DFT results

According to PET-MAD-S 1.6 (machine-learned potential), Al3Bi2P (P4/mmm, tetragonal) has a lowest optical-branch frequency at the BZ center (negative for an imaginary mode) of -63.94 cm-1.

At the MACE-MPA-0 (machine-learned potential) level, CuLu2O4 (I4/mmm, tetragonal) shows a lowest optical-branch frequency at the BZ center (negative for an imaginary mode) of 41.83 cm-1.